First-principles data

## GeSe glass (atomic ratio Ge:Se = 47:53)
r²SCAN+rVV10 results
remark: a learned potential made the glass
mean Born charge (Ge): 2.22 e
mean Born charge (Se): -1.96 e

## SiO₂ glass, Cd on the Si site, mean over sites, Fermi level at the valence band's top, against hcp Cd and Si
DFT (r2SCAN) results
remark: the same calculation in HSE06 failed its lab check; a learned potential made the glass
formation energy (charge 0): 9.46 eV
formation energy (charge -1): 11.78 eV
formation energy (charge -2): 14.97 eV

## amorphous In30Si28Ga22Zn20 oxide
DFT (r2SCAN) results
remark: a learned potential made the glass
static dielectric constant: 10.049

## Nb₁₃Ti₁₁.₁La₈.₅O₆₇.₄ glass
DFT (r2SCAN) results
remark: a learned potential made the glass
static dielectric constant: 23.820

## SiN:H glass (36 at.% Si, 29 at.% N and 35 at.% H, 2.274 g/cm3)
r²SCAN+rVV10 results
remark: a learned potential made the glass; this method failed its lab check; its conductivities tend to be low
Allen-Feldman thermal conductivity (600 K): 0.973 W/(m K)

## amorphous Co78Hf14Nb8
DFT (r2SCAN) results
remark: a learned potential made the glass
harmonic heat capacity (100 K): 0.194 J/(g K)
harmonic heat capacity (150 K): 0.249 J/(g K)
harmonic heat capacity (200 K): 0.275 J/(g K)
harmonic heat capacity (250 K): 0.290 J/(g K)
harmonic heat capacity (300 K): 0.298 J/(g K)
harmonic heat capacity (400 K): 0.306 J/(g K)

## amorphous As39Ge24Se37
r²SCAN+rVV10 results
remark: a learned potential made the glass
harmonic heat capacity (500 K): 0.322 J/(g K)
harmonic heat capacity (600 K): 0.324 J/(g K)

## Si–Ba–Al–O–N glass (14.9 at.% Si, 14.1 at.% Ba, 13.6 at.% Al, 43.6 at.% O and 13.8 at.% N)
r²SCAN+rVV10 results
remark: a learned potential made the glass; this method failed its lab check; its conductivities tend to be low
Allen-Feldman thermal conductivity (100 K): 0.319 W/(m K)
Allen-Feldman thermal conductivity (150 K): 0.434 W/(m K)
Allen-Feldman thermal conductivity (200 K): 0.516 W/(m K)
Allen-Feldman thermal conductivity (250 K): 0.575 W/(m K)
Allen-Feldman thermal conductivity (400 K): 0.675 W/(m K)
Allen-Feldman thermal conductivity (500 K): 0.708 W/(m K)